Simulation summary

InAlAsSb (Pmm2) / PBE+D3(BJ) / Voigt–Reuss–Hill shear modulus 27.89 GPa / Young's modulus E in the Hill approximation 71.40 GPa / Poisson's ratio ν_H in the Hill approximation 0.280 / empirically predicted hardness H_V 4.211 GPa / longitudinal acoustic velocity (polycrystalline average) 4.323 km/s
Ge3Si3N8 (#146) / DFT (LDA) / Voigt–Reuss–Hill shear modulus 132.1 GPa / Young's modulus E in the Hill approximation 333.8 GPa / elastic modulus C11 448.8 GPa / elastic modulus C12 144.6 GPa / elastic modulus C13 109.8 GPa